Simulation summary

r2SCAN predicts that an O atom (bonded to 1 Ga and 2 Zn; 3.01 Å from the defect) at an O vacancy (charge +2; the missing O was bonded to 1 Ga and 2 Zn; nearest metals Zn at 2.2 Å, Zn at 2.4 Å, Ga at 2.5 Å, Ga at 2.7 Å and Ga at 2.7 Å) in a-InGaZnO4 (cooling rate 270 K/ps) (remark: not checked against measurements; a learned potential made the glass; includes a lasting rearrangement of the glass; without the cell's charged background, about 0.2 eV higher per unit of positive charge; with the core hole its sign may differ) has an O 1s binding energy shift without final-state effects, relative to the O average in the defect-free film of -0.28 eV and an initial-state O 1s core-level binding energy shift relative to the same atom in the defect-free structure of 0.45 eV.